DFT results

Zr$_3$CoZn$_2$ (P4/mmm)
functional: LDA
remark: not the ground state; doubtful
atomic volume: 16 Å³ per atom

K3AgBr3I (Cm)
functional: r²SCAN
atomic volume: 36 Å³ per atom

Fe$_3$PdC (Pm$\bar{3}$m)
functional: N12
atomic volume: 11 Å³ per atom

Zr$_3$InC (Pm$\bar{3}$m)
functional: r2SCAN-L
atomic volume: 19 Å³ per atom